First-principles data

ordered CdAl0.5Ga1.5Se4 (#5) by DFT-LDA (remark: doubtful: it includes the strain energy of another functional's geometry) → mixing energy relative to CdGa2Se4 and CdAl2Se4 in the I-4 structure 0.826 meV per atom